Relaxed structures from a DFT study of Na at the coincidence interface of Cu(111) with Ru(0001)

They can include metastable forms and reference structures, such as a clean host or a free molecule. Learned potentials proposed many of the starting structures, and made any amorphous part.

A periodic cell (Cu107Na), relaxed in r2SCAN:
108
Lattice="10.727 0 0 0 10.727 0 0 0 10.727" pbc="T T T"
Cu 3.594 0.001 0
Na 7.151 0 0
Cu 1.787 1.785 0
Cu 5.307 1.844 0.001
Cu 8.995 1.844 0
Cu 0.02 3.597 0
Cu 3.554 3.597 0
Cu 7.151 3.556 0.001
Cu 1.787 5.363 0
Cu 5.366 5.363 0
Cu 8.935 5.364 0
Cu 0.021 7.13 0
Cu 3.554 7.129 0
Cu 7.15 7.171 -0.001
Cu 1.788 8.942 0
Cu 5.307 8.883 0
Cu 10.708 10.726 0
Cu 1.786 0 1.785
Cu 5.308 0 1.844
Cu 8.995 0 1.845
Cu 0.01 1.795 1.795
Cu 3.564 1.795 1.795
Cu 7.152 1.843 1.845
Cu 1.787 3.579 1.793
Cu 5.355 3.587 1.797
Cu 8.946 3.588 1.796
Cu 0.003 5.363 1.793
Cu 3.572 5.363 1.793
Cu 7.151 5.364 1.784
Cu 1.788 7.147 1.793
Cu 5.355 7.14 1.796
Cu 8.946 7.139 1.796
Cu 0.011 8.931 1.795
Cu 3.564 8.931 1.795
Cu 7.151 8.883 1.844
Cu 0.021 0 3.597
Cu 3.554 0 3.597
Cu 1.787 1.792 3.579
Cu 5.356 1.795 3.587
Cu 8.945 1.795 3.587
Cu 0.003 3.579 3.579
Cu 3.571 3.579 3.58
Cu 7.151 3.598 3.597
Cu 1.787 5.363 3.579
Cu 5.358 5.364 3.579
Cu 8.944 5.363 3.58
Cu 0.003 7.148 3.579
Cu 3.571 7.147 3.58
Cu 7.152 7.13 3.598
Cu 1.787 8.934 3.579
Cu 5.356 8.931 3.587
Cu 8.946 8.931 3.587
Cu 7.151 10.726 3.558
Cu 1.787 0 5.364
Cu 5.367 -0.001 5.365
Cu 8.935 0 5.363
Cu 0.003 1.792 5.364
Cu 3.572 1.793 5.364
Cu 7.151 1.785 5.363
Cu 1.787 3.578 5.364
Cu 5.358 3.579 5.364
Cu 8.944 3.579 5.364
Cu 0.003 5.364 5.364
Cu 3.572 5.363 5.364
Cu 7.151 5.363 5.364
Cu 1.788 7.148 5.364
Cu 5.358 7.148 5.364
Cu 8.943 7.147 5.364
Cu 0.003 8.934 5.363
Cu 3.572 8.934 5.364
Cu 7.151 8.941 5.364
Cu 0.021 -0.001 7.13
Cu 3.554 -0.001 7.13
Cu 1.787 1.792 7.148
Cu 5.356 1.795 7.14
Cu 8.946 1.796 7.14
Cu 0.003 3.579 7.147
Cu 3.571 3.579 7.148
Cu 7.15 3.596 7.13
Cu 1.788 5.363 7.148
Cu 5.358 5.363 7.148
Cu 8.944 5.363 7.148
Cu 0.004 7.147 7.147
Cu 3.572 7.147 7.148
Cu 7.151 7.129 7.13
Cu 1.788 8.934 7.148
Cu 5.356 8.931 7.14
Cu 8.946 8.931 7.14
Cu 7.15 0.001 7.169
Cu 1.789 0 8.942
Cu 5.307 0 8.883
Cu 8.994 0 8.883
Cu 0.011 1.795 8.932
Cu 3.564 1.795 8.932
Cu 7.151 1.843 8.883
Cu 1.787 3.579 8.934
Cu 5.355 3.587 8.931
Cu 8.946 3.586 8.931
Cu 0.003 5.363 8.934
Cu 3.571 5.363 8.934
Cu 7.151 5.363 8.943
Cu 1.787 7.147 8.934
Cu 5.356 7.139 8.931
Cu 8.946 7.14 8.93
Cu 0.011 8.931 8.932
Cu 3.565 8.931 8.932
Cu 7.15 8.883 8.882
Cu 8.995 8.882 10.726

A periodic cell (Cu108Na), relaxed in r2SCAN:
109
Lattice="10.727 0 0 0 10.727 0 0 0 10.727" pbc="T T T"
Cu 7.164 3.588 0.045
Cu 5.411 5.389 0.041
Cu 8.917 5.389 0.041
Cu 3.61 7.142 0.045
Cu 7.164 7.141 0.035
Cu 10.718 7.141 0.045
Cu 5.412 8.895 0.04
Cu 8.917 8.894 0.04
Cu 7.165 10.695 0.045
Na 1.8 1.777 0.085
Cu 5.425 1.777 0.116
Cu 8.904 1.78 0.116
Cu 3.664 3.642 0.071
Cu 10.663 3.643 0.074
Cu 1.801 5.401 0.117
Cu 1.8 8.883 0.117
Cu 3.664 10.64 0.07
Cu 10.663 10.641 0.071
Cu 7.163 1.778 1.818
Cu 5.404 3.6 1.837
Cu 8.922 3.6 1.839
Cu 3.622 5.384 1.838
Cu 7.164 5.375 1.834
Cu 10.706 5.384 1.839
Cu 1.8 7.142 1.817
Cu 5.398 7.142 1.833
Cu 8.93 7.142 1.834
Cu 3.622 8.899 1.838
Cu 7.164 8.908 1.833
Cu 10.706 8.901 1.838
Cu 5.405 10.684 1.837
Cu 8.922 10.684 1.837
Cu 3.657 1.779 1.905
Cu 10.673 1.778 1.908
Cu 1.801 3.634 1.907
Cu 1.8 10.65 1.908
Cu 1.802 1.779 3.619
Cu 5.488 1.778 3.569
Cu 8.838 1.778 3.567
Cu 3.631 3.609 3.601
Cu 7.163 3.603 3.621
Cu 10.697 3.61 3.602
Cu 5.399 5.376 3.626
Cu 8.928 5.377 3.627
Cu 1.801 5.467 3.568
Cu 3.627 7.141 3.621
Cu 7.163 7.142 3.631
Cu 10.701 7.142 3.62
Cu 1.801 8.817 3.57
Cu 5.399 8.907 3.625
Cu 8.929 8.907 3.626
Cu 3.632 10.674 3.599
Cu 7.163 10.679 3.619
Cu 10.696 10.674 3.6
Cu 3.848 1.777 5.249
Cu 10.476 1.777 5.248
Cu 1.802 3.83 5.249
Cu 1.801 10.458 5.249
Cu 7.164 1.778 5.404
Cu 5.41 3.606 5.411
Cu 8.917 3.607 5.41
Cu 3.629 5.39 5.411
Cu 7.163 5.373 5.423
Cu 10.7 5.39 5.41
Cu 1.801 7.141 5.404
Cu 5.396 7.142 5.423
Cu 8.932 7.142 5.423
Cu 3.627 8.894 5.409
Cu 7.164 8.91 5.423
Cu 10.7 8.895 5.41
Cu 5.412 10.677 5.41
Cu 8.916 10.676 5.41
Cu 1.797 1.782 6.118
Cu 0.087 0.063 7.181
Cu 3.516 0.062 7.181
Cu 5.417 1.778 7.176
Cu 8.91 1.777 7.176
Cu 0.085 3.494 7.181
Cu 3.514 3.493 7.183
Cu 7.165 3.575 7.195
Cu 5.368 5.345 7.193
Cu 8.961 5.345 7.194
Cu 1.8 5.396 7.176
Cu 0.002 7.142 7.195
Cu 3.599 7.142 7.195
Cu 7.165 7.142 7.195
Cu 1.8 8.887 7.174
Cu 5.367 8.939 7.193
Cu 8.961 8.939 7.194
Cu 7.164 10.708 7.195
Cu 1.802 1.774 8.218
Cu 7.166 1.778 8.998
Cu 5.416 3.609 8.977
Cu 8.912 3.61 8.978
Cu 3.631 5.392 8.976
Cu 7.164 5.373 8.967
Cu 10.697 5.394 8.978
Cu 1.801 7.142 8.999
Cu 5.395 7.142 8.966
Cu 8.932 7.141 8.967
Cu 3.632 8.89 8.976
Cu 7.164 8.911 8.967
Cu 10.696 8.888 8.977
Cu 5.415 10.675 8.977
Cu 8.915 10.674 8.977
Cu 3.877 1.779 9.075
Cu 10.451 1.78 9.072
Cu 1.801 3.852 9.073
Cu 1.798 10.426 9.071

A periodic cell (Cu90NaRu48), relaxed in r2SCAN with the first 25 atoms held:
139
Lattice="8.8487 2.1895 0 -6.3205 6.5684 0 0 0 23.3596" pbc="T T T"
Ru 1.865 1.82 19.224
Ru -0.64 2.51 19.224
Ru 6.286 2.876 19.211
Ru 3.736 3.631 19.201
Ru 1.248 4.398 19.211
Ru -1.245 5.075 19.206
Ru 5.706 5.415 19.201
Ru -3.764 5.81 19.211
Ru 3.176 6.228 19.201
Ru -6.305 6.564 19.224
Ru 0.625 6.946 19.206
Ru -1.931 7.631 19.206
Cu 0.414 1.442 21.442
Cu 3.009 1.428 21.478
Cu 5.542 1.465 21.459
Cu 1.751 3.516 21.503
Cu -0.872 3.696 21.478
Cu 6.797 3.752 21.503
Cu 0.398 5.747 21.459
Cu -4.779 5.815 21.503
Cu -2.171 5.871 21.459
Cu 1.633 7.959 21.478
Cu 4.341 3.645 21.597
Cu -3.459 3.742 21.597
Cu 2.886 5.696 21.597
Cu 1.673 0.756 0.17
Cu -2.131 2.941 0.215
Cu 0.384 2.915 0.172
Cu 2.954 2.921 0.219
Cu 5.514 2.913 0.231
Cu 8.008 2.908 0.172
Cu -0.888 5.121 0.186
Cu 1.634 5.073 0.231
Cu -3.406 5.162 0.226
Cu -2.101 7.322 0.187
Cu 0.411 7.272 0.188
Cu 2.919 7.285 0.217
Cu 4.197 5.113 0.276
Cu -0.871 2.201 2.248
Cu -5.909 6.593 2.248
Cu 1.655 2.22 2.251
Cu 4.202 2.216 2.267
Cu 6.74 2.194 2.259
Cu -2.141 4.404 2.264
Cu 0.376 4.39 2.261
Cu 2.918 4.397 2.29
Cu 5.461 4.394 2.287
Cu -3.39 6.614 2.256
Cu -0.863 6.588 2.252
Cu 1.665 6.578 2.269
Cu 4.191 6.598 2.286
Cu 0.389 1.505 4.311
Cu 2.919 1.511 4.314
Cu 5.457 1.494 4.311
Cu -3.401 3.683 4.333
Cu -0.881 3.679 4.32
Cu 1.645 3.691 4.33
Cu 4.183 3.687 4.339
Cu 6.717 3.671 4.321
Cu -4.654 5.888 4.321
Cu -2.135 5.879 4.308
Cu 0.394 5.872 4.315
Cu 2.925 5.878 4.34
Cu 1.678 8.065 4.313
Cu 0.419 7.361 6.346
Cu 1.639 0.81 6.362
Cu -2.147 2.937 6.369
Cu 0.372 2.985 6.394
Cu 2.898 2.988 6.39
Cu 5.436 2.959 6.386
Cu 7.982 2.97 6.386
Cu -3.397 5.158 6.372
Cu -0.876 5.162 6.363
Cu 1.653 5.172 6.394
Cu 4.181 5.159 6.406
Cu -2.145 7.358 6.353
Cu 2.946 7.362 6.39
Cu -0.843 6.676 8.348
Cu 4.119 2.249 8.428
Cu 6.707 2.267 8.432
Cu -2.133 4.371 8.377
Cu -3.447 6.648 8.373
Cu 1.701 6.676 8.432
Cu -0.883 2.241 8.47
Cu 1.608 2.294 8.464
Cu 5.42 4.405 8.469
Cu 0.377 4.492 8.46
Cu 2.905 4.468 8.473
Cu 4.22 6.628 8.475
Cu -5.927 6.652 8.466
Cu 5.354 1.659 10.425
Cu 2.777 1.503 10.487
Cu -3.394 3.599 10.548
Cu -0.724 3.67 10.519
Cu -4.752 5.841 10.521
Na -2.096 5.849 10.48
Cu 0.501 6.079 10.456
Cu 1.566 8.22 10.542
Cu 0.38 1.5 10.584
Cu 4.073 3.695 10.576
Cu 1.66 3.813 10.558
Cu 6.689 3.771 10.556
Cu 2.951 5.949 10.577
Ru 3.419 2.166 12.817
Ru 0.832 2.869 12.81
Ru 7.817 3.237 12.813
Ru -1.718 3.616 12.823
Ru 5.297 3.988 12.822
Ru 2.746 4.686 12.832
Ru 0.19 5.386 12.827
Ru 4.618 6.568 12.816
Ru -4.828 6.924 12.802
Ru 2.117 7.234 12.814
Ru -0.382 7.97 12.821
Ru -2.33 6.197 12.952
Ru 1.9 1.802 14.937
Ru -0.633 2.521 14.94
Ru 6.322 2.889 14.934
Ru 1.269 4.344 14.948
Ru -1.259 5.062 14.943
Ru 5.678 5.44 14.948
Ru 0.642 6.894 14.921
Ru -1.887 7.651 14.942
Ru 2.533 8.722 14.939
Ru 3.796 3.626 14.957
Ru -3.806 5.805 14.959
Ru 3.164 6.17 14.961
Ru 3.365 2.165 17.104
Ru 0.837 2.899 17.099
Ru 7.79 3.253 17.096
Ru -1.688 3.619 17.102
Ru 5.261 3.981 17.115
Ru 2.732 4.727 17.117
Ru 0.207 5.456 17.081
Ru -2.312 6.18 17.085
Ru 4.641 6.542 17.119
Ru -4.844 6.913 17.104
Ru 2.103 7.277 17.098
Ru -0.422 7.997 17.08

A periodic cell (Cu90NaRu48), relaxed in r2SCAN with the first 25 atoms held:
139
Lattice="8.8487 2.1895 0 -6.3205 6.5684 0 0 0 23.3596" pbc="T T T"
Ru 1.865 1.82 19.224
Ru -0.64 2.51 19.224
Ru 6.286 2.876 19.211
Ru 3.736 3.631 19.201
Ru 1.248 4.398 19.211
Ru -1.245 5.075 19.206
Ru 5.706 5.415 19.201
Ru -3.764 5.81 19.211
Ru 3.176 6.228 19.201
Ru -6.305 6.564 19.224
Ru 0.625 6.946 19.206
Ru -1.931 7.631 19.206
Cu 0.414 1.442 21.442
Cu 3.009 1.428 21.478
Cu 5.542 1.465 21.459
Cu 1.751 3.516 21.503
Cu -0.872 3.696 21.478
Cu 6.797 3.752 21.503
Cu 0.398 5.747 21.459
Cu -4.779 5.815 21.503
Cu -2.171 5.871 21.459
Cu 1.633 7.959 21.478
Cu 4.341 3.645 21.597
Cu -3.459 3.742 21.597
Cu 2.886 5.696 21.597
Cu 1.708 0.699 0.171
Cu -2.096 2.89 0.219
Cu 0.417 2.86 0.172
Cu 2.987 2.864 0.215
Cu 5.548 2.86 0.223
Cu 8.042 2.854 0.169
Cu 1.667 5.016 0.228
Cu -3.368 5.108 0.235
Cu -0.853 5.067 0.19
Cu 0.446 7.219 0.185
Cu 2.956 7.23 0.216
Cu -2.068 7.267 0.186
Cu 4.232 5.058 0.275
Cu 1.723 2.11 2.248
Cu -5.842 6.486 2.248
Cu -0.802 2.094 2.251
Cu 4.269 2.115 2.26
Cu 6.804 2.094 2.253
Cu -2.072 4.301 2.273
Cu 0.442 4.283 2.26
Cu 2.983 4.291 2.281
Cu 5.528 4.292 2.285
Cu -3.32 6.51 2.265
Cu -0.798 6.486 2.252
Cu 1.73 6.473 2.261
Cu 4.26 6.493 2.288
Cu 0.496 1.338 4.314
Cu 3.027 1.359 4.316
Cu -3.3 3.533 4.342
Cu -0.78 3.52 4.324
Cu 1.743 3.525 4.317
Cu 4.276 3.542 4.328
Cu 6.817 3.527 4.323
Cu -4.551 5.731 4.322
Cu -2.034 5.727 4.322
Cu 0.486 5.717 4.307
Cu 3.019 5.724 4.327
Cu -0.769 7.916 4.308
Cu 1.767 7.91 4.306
Cu 0.523 7.152 6.344
Cu 1.816 0.597 6.369
Cu 0.507 2.748 6.389
Cu -2.014 2.755 6.4
Cu 3.032 2.786 6.39
Cu 5.551 2.788 6.357
Cu 8.111 2.765 6.378
Cu -0.748 4.945 6.37
Cu 1.772 4.945 6.352
Cu -3.26 4.962 6.398
Cu 4.301 4.974 6.403
Cu -1.998 7.158 6.376
Cu 3.068 7.162 6.363
Cu 1.837 6.382 8.346
Cu 4.295 2.026 8.426
Cu 6.797 2.035 8.363
Cu 0.546 4.161 8.419
Cu -5.707 6.42 8.397
Cu -0.685 6.372 8.401
Cu -0.735 1.963 8.493
Cu 1.808 2.016 8.477
Cu -1.97 4.161 8.453
Cu 3.059 4.223 8.469
Cu 5.562 4.212 8.467
Cu -3.199 6.381 8.46
Cu 4.349 6.415 8.473
Cu 0.672 5.58 10.392
Cu -0.86 7.748 10.42
Cu 3.041 1.171 10.543
Cu -0.62 3.408 10.543
Cu 6.73 3.505 10.547
Cu -1.823 5.516 10.501
Cu 3.192 5.672 10.54
Na 1.779 7.926 10.494
Cu 0.588 1.345 10.574
Cu 4.299 3.385 10.554
Cu -3.201 3.455 10.586
Cu 1.904 3.474 10.562
Cu -4.383 5.637 10.553
Ru -1.027 1.092 12.832
Ru 5.918 1.476 12.845
Ru 3.364 2.207 12.822
Ru 0.808 2.904 12.812
Ru -1.718 3.661 12.826
Ru 5.286 4.019 12.828
Ru 2.712 4.71 12.823
Ru 0.168 5.474 12.822
Ru -2.364 6.247 12.821
Ru 4.597 6.551 12.82
Ru -4.863 6.925 12.803
Ru 2.112 7.245 12.926
Ru 4.409 1.094 14.927
Ru 1.881 1.82 14.939
Ru 6.31 2.918 14.945
Ru 3.782 3.649 14.948
Ru 1.245 4.37 14.926
Ru -1.288 5.102 14.928
Ru -3.805 5.827 14.942
Ru 0.61 6.922 14.935
Ru 8.844 2.188 14.956
Ru -0.65 2.549 14.954
Ru 5.673 5.462 14.965
Ru 3.158 6.186 14.965
Ru 3.358 2.176 17.095
Ru 0.83 2.911 17.098
Ru 7.782 3.266 17.108
Ru -1.692 3.636 17.102
Ru 5.252 3.992 17.118
Ru 2.722 4.735 17.114
Ru 0.195 5.465 17.079
Ru -2.32 6.192 17.078
Ru 4.636 6.555 17.12
Ru -4.847 6.921 17.102
Ru 2.095 7.287 17.107
Ru -0.435 8.011 17.084

A periodic cell (Cu90NaRu48), relaxed in r2SCAN with the first 25 atoms held:
139
Lattice="8.8487 2.1895 0 -6.3205 6.5684 0 0 0 23.3596" pbc="T T T"
Ru 1.865 1.82 19.224
Ru -0.64 2.51 19.224
Ru 6.286 2.876 19.211
Ru 3.736 3.631 19.201
Ru 1.248 4.398 19.211
Ru -1.245 5.075 19.206
Ru 5.706 5.415 19.201
Ru -3.764 5.81 19.211
Ru 3.176 6.228 19.201
Ru -6.305 6.564 19.224
Ru 0.625 6.946 19.206
Ru -1.931 7.631 19.206
Cu 0.414 1.442 21.442
Cu 3.009 1.428 21.478
Cu 5.542 1.465 21.459
Cu 1.751 3.516 21.503
Cu -0.872 3.696 21.478
Cu 6.797 3.752 21.503
Cu 0.398 5.747 21.459
Cu -4.779 5.815 21.503
Cu -2.171 5.871 21.459
Cu 1.633 7.959 21.478
Cu 4.341 3.645 21.597
Cu -3.459 3.742 21.597
Cu 2.886 5.696 21.597
Cu 1.669 0.753 0.171
Cu -2.135 2.937 0.216
Cu 0.38 2.911 0.172
Cu 2.949 2.917 0.219
Cu 5.509 2.909 0.23
Cu 8.003 2.905 0.172
Cu -0.891 5.116 0.183
Cu 1.63 5.069 0.228
Cu -3.409 5.159 0.225
Cu -2.106 7.318 0.185
Cu 0.407 7.27 0.185
Cu 2.917 7.283 0.215
Cu 4.193 5.108 0.275
Cu -0.871 6.58 2.244
Cu -0.877 2.191 2.252
Cu 1.647 2.212 2.254
Cu 4.191 2.208 2.265
Cu 6.73 2.189 2.256
Cu -2.146 4.396 2.261
Cu 0.37 4.382 2.26
Cu 2.909 4.39 2.286
Cu 5.453 4.385 2.284
Cu -5.918 6.587 2.25
Cu -3.398 6.607 2.256
Cu 1.659 6.574 2.26
Cu 4.186 6.592 2.281
Cu 0.381 1.49 4.327
Cu 2.904 1.499 4.32
Cu 5.441 1.478 4.303
Cu -3.409 3.672 4.324
Cu -0.887 3.665 4.317
Cu 1.634 3.679 4.332
Cu 4.168 3.674 4.33
Cu 6.705 3.664 4.324
Cu -4.666 5.88 4.318
Cu -2.144 5.867 4.302
Cu 0.39 5.866 4.302
Cu 2.913 5.871 4.328
Cu 1.655 8.061 4.308
Cu -0.868 5.152 6.332
Cu 1.636 0.785 6.397
Cu -2.156 2.938 6.375
Cu 5.419 2.93 6.359
Cu 0.362 2.961 6.407
Cu 2.882 2.971 6.396
Cu 7.96 2.966 6.4
Cu -3.411 5.148 6.357
Cu 4.163 5.144 6.377
Cu 1.648 5.16 6.387
Cu -2.167 7.337 6.358
Cu 0.389 7.345 6.354
Cu 2.906 7.364 6.358
Cu -2.105 4.427 8.35
Cu 4.101 2.229 8.426
Cu 6.675 2.24 8.438
Cu 5.406 4.362 8.392
Cu 0.398 4.457 8.441
Cu -3.44 6.582 8.436
Cu -0.886 6.638 8.359
Cu 4.141 6.632 8.382
Cu 1.657 6.66 8.425
Cu -0.92 2.25 8.512
Cu 1.608 2.255 8.489
Cu 2.913 4.457 8.484
Cu -5.957 6.646 8.472
Cu 5.294 1.544 10.438
Cu -2.066 5.891 10.383
Cu 0.375 6.047 10.438
Cu 2.799 1.37 10.528
Na -3.374 3.665 10.512
Cu -0.707 3.779 10.547
Cu -4.78 5.851 10.527
Cu 1.562 8.165 10.537
Cu 0.343 1.534 10.591
Cu 4.065 3.613 10.581
Cu 1.684 3.741 10.555
Cu 6.651 3.654 10.559
Cu 2.821 5.944 10.56
Ru 3.412 2.171 12.829
Ru 0.834 2.871 12.819
Ru 7.818 3.242 12.813
Ru 5.296 3.98 12.846
Ru 2.762 4.689 12.816
Ru 0.203 5.388 12.828
Ru -2.332 6.181 12.83
Ru -4.836 6.926 12.816
Ru 2.126 7.235 12.817
Ru -0.37 7.986 12.828
Ru -1.696 3.604 12.864
Ru 4.606 6.563 12.894
Ru 1.904 1.801 14.945
Ru 6.325 2.886 14.942
Ru 1.27 4.348 14.945
Ru -1.266 5.08 14.921
Ru -3.788 5.815 14.948
Ru 0.642 6.896 14.922
Ru -1.889 7.64 14.922
Ru 2.535 8.725 14.943
Ru -0.631 2.519 14.95
Ru 3.792 3.625 14.964
Ru 5.685 5.436 14.963
Ru 3.164 6.167 14.968
Ru 3.368 2.162 17.102
Ru 0.839 2.9 17.102
Ru 7.791 3.254 17.098
Ru -1.684 3.625 17.101
Ru 5.261 3.98 17.119
Ru 2.731 4.726 17.117
Ru 0.205 5.456 17.077
Ru -2.31 6.181 17.08
Ru 4.643 6.547 17.12
Ru -4.842 6.912 17.103
Ru 2.102 7.278 17.1
Ru -0.425 7.994 17.079

A periodic cell (Cu90NaRu48), relaxed in r2SCAN with the first 25 atoms held:
139
Lattice="8.8487 2.1895 0 -6.3205 6.5684 0 0 0 23.3596" pbc="T T T"
Ru 1.865 1.82 19.224
Ru -0.64 2.51 19.224
Ru 6.286 2.876 19.211
Ru 3.736 3.631 19.201
Ru 1.248 4.398 19.211
Ru -1.245 5.075 19.206
Ru 5.706 5.415 19.201
Ru -3.764 5.81 19.211
Ru 3.176 6.228 19.201
Ru -6.305 6.564 19.224
Ru 0.625 6.946 19.206
Ru -1.931 7.631 19.206
Cu 0.414 1.442 21.442
Cu 3.009 1.428 21.478
Cu 5.542 1.465 21.459
Cu 1.751 3.516 21.503
Cu -0.872 3.696 21.478
Cu 6.797 3.752 21.503
Cu 0.398 5.747 21.459
Cu -4.779 5.815 21.503
Cu -2.171 5.871 21.459
Cu 1.633 7.959 21.478
Cu 4.341 3.645 21.597
Cu -3.459 3.742 21.597
Cu 2.886 5.696 21.597
Cu 1.684 0.767 0.169
Cu 0.395 2.927 0.173
Cu 2.964 2.932 0.217
Cu 5.526 2.924 0.228
Cu 8.019 2.92 0.171
Cu -2.119 2.952 0.215
Cu -0.877 5.131 0.186
Cu 1.643 5.085 0.233
Cu -3.395 5.172 0.224
Cu -2.09 7.332 0.184
Cu 0.422 7.284 0.188
Cu 2.93 7.296 0.217
Cu 4.207 5.122 0.273
Cu 1.676 2.24 2.249
Cu -5.888 6.615 2.247
Cu -0.848 2.223 2.252
Cu 4.223 2.235 2.259
Cu 6.763 2.219 2.255
Cu -2.119 4.424 2.264
Cu 0.395 4.412 2.266
Cu 2.937 4.417 2.287
Cu 5.481 4.415 2.28
Cu -3.368 6.633 2.252
Cu -0.842 6.61 2.251
Cu 1.684 6.6 2.268
Cu 4.212 6.617 2.282
Cu 0.425 1.535 4.315
Cu 2.95 1.538 4.307
Cu 5.495 1.53 4.302
Cu -3.369 3.712 4.33
Cu -0.851 3.712 4.328
Cu 1.673 3.721 4.33
Cu 4.212 3.711 4.324
Cu 6.745 3.714 4.319
Cu -4.624 5.916 4.313
Cu -2.102 5.908 4.306
Cu 0.423 5.905 4.321
Cu 2.951 5.907 4.332
Cu 1.704 8.099 4.312
Cu -2.082 7.405 6.33
Cu 1.695 0.837 6.366
Cu -2.109 3.003 6.4
Cu 0.413 3.021 6.401
Cu 2.934 3.02 6.381
Cu 5.483 3.01 6.377
Cu 8.008 3.029 6.365
Cu -3.354 5.197 6.361
Cu -0.837 5.201 6.376
Cu 1.69 5.213 6.395
Cu 4.215 5.177 6.373
Cu 0.454 7.402 6.363
Cu 2.974 7.401 6.373
Cu 0.411 0.155 8.4
Cu 4.186 2.324 8.402
Cu 6.745 2.326 8.432
Cu -2.096 4.481 8.448
Cu 4.249 6.628 8.386
Cu -3.317 6.694 8.355
Cu -0.796 6.711 8.376
Cu -0.846 2.318 8.488
Cu 1.664 2.306 8.466
Cu 0.442 4.526 8.456
Cu 2.944 4.502 8.466
Cu 5.471 4.475 8.475
Cu 1.755 6.732 8.455
Cu 5.365 1.65 10.427
Cu -1.925 5.957 10.408
Cu 2.915 1.568 10.459
Cu -0.706 3.847 10.541
Na -4.592 5.896 10.512
Cu 0.517 6.114 10.476
Cu 1.583 8.265 10.539
Cu 0.38 1.622 10.58
Cu -3.236 3.703 10.575
Cu 1.709 3.789 10.556
Cu 4.157 3.785 10.563
Cu 6.713 3.797 10.559
Cu 2.963 5.94 10.573
Ru 3.4 2.17 12.825
Ru 0.834 2.873 12.814
Ru 7.825 3.221 12.803
Ru -1.716 3.601 12.826
Ru 5.3 3.983 12.83
Ru 2.747 4.686 12.832
Ru 0.189 5.388 12.831
Ru -2.346 6.18 12.842
Ru 2.115 7.229 12.812
Ru -0.38 7.966 12.828
Ru 1.474 0.377 12.887
Ru 4.615 6.525 12.868
Ru 1.899 1.799 14.947
Ru -0.638 2.517 14.939
Ru 6.32 2.881 14.931
Ru 1.265 4.345 14.947
Ru -1.273 5.069 14.924
Ru 0.634 6.891 14.934
Ru -1.895 7.634 14.916
Ru 3.791 3.623 14.957
Ru 5.679 5.434 14.961
Ru -3.795 5.799 14.951
Ru 3.156 6.166 14.97
Ru 2.523 8.716 14.953
Ru 3.367 2.161 17.1
Ru 0.834 2.898 17.101
Ru 7.787 3.253 17.1
Ru -1.687 3.62 17.097
Ru 5.259 3.976 17.117
Ru 2.729 4.723 17.119
Ru 0.2 5.452 17.077
Ru -2.313 6.179 17.081
Ru 4.639 6.542 17.122
Ru -4.844 6.908 17.106
Ru 2.099 7.274 17.102
Ru -0.429 7.994 17.077
